Simulation summary

LDA predicts that Ti₃NSe (Cmcm) has a D(E) averaged from about 0.2 eV below to about 0.2 eV above E_F of 0.685 states/eV per atom.
r2SCAN predicts that a (112̄0)-oriented film of Ag₃Al (thickness ≈ 9 Å, Mg substituted for the outermost Ag) (remark: doubtful) has a D(E) averaged from about 0.2 eV below to about 0.2 eV above E_F of 0.217 states/eV per atom.